{"formula": "SiH2Cl2 adsorbed on the clean W(110) surface", "case": "associative (non-dissociative) adsorption at 0.88 nm⁻²", "xc": "vdW-DF2", "remark": "at best metastable, as a reacted form is lower in r2SCAN+rVV10", "shortest bond length between an Si atom of the adsorbate and an W atom of the surface [Å]": 2.57}